DFT results

When ordered Rb0.5K0.5MoN2 (I-4, no. 82) is calculated with HSE06, the calculated band gap is 0.00 eV.
When RbLaSe4 (P4/nbm, no. 125) is calculated with r²SCAN+rVV10, the calculated band gap is 1.13 eV.
When C10H6N4O5Zn (P-1, no. 2) is calculated with HSE06, the calculated band gap is 2.63 eV.
We ran r²SCAN+rVV10 on Ba2MnZrSe5 (Cmc21) and found that its calculated band gap is 0.79 eV.